| Compound | Case | Functional | Remark | Result |
|---|---|---|---|---|
| a-InGaZnO4 at a low density of 4.75 g/cm³ | In atom (bonded to 6 O at 2.09 to 2.42 Å), defect-free, quenched sample 2 | r²SCAN | such values missed their lab check, which had only other elements; a learned potential made the glass | quadrupole coupling C_Q of ¹¹⁵In -282 MHz; field-gradient asymmetry η 0.32 |
| amorphous In-Ga-Zn oxide (In:Ga:Zn = 3:1:2) | In atom (bonded to 5 O at 2.09 to 2.23 Å), defect-free, quenched sample 1 | LAK on r²SCAN geometries | such values missed their lab check, which had only other elements; a learned potential made the glass | quadrupole coupling C_Q of ¹¹⁵In 269 MHz |
| amorphous phase of In-Ga-Zn-O with 4:1:1 cation stoichiometry | In atom (bonded to 5 O at 2.03 to 2.22 Å), defect-free, quenched sample 3 | r²SCAN with semicore states | such values missed their lab check, which had only other elements; a learned potential made the glass | quadrupole coupling C_Q of ¹¹⁵In 154 MHz |
| amorphous oxide of In and Ga in the atomic ratio 1:1 | In atom (bonded to 6 O at 2.10 to 2.47 Å), defect-free, quenched sample 1 | r²SCAN | such values missed their lab check, which had only other elements; a learned potential made the glass; the sign means little, as η is near 1 | quadrupole coupling C_Q of ¹¹⁵In 149 MHz; field-gradient asymmetry η 0.93 |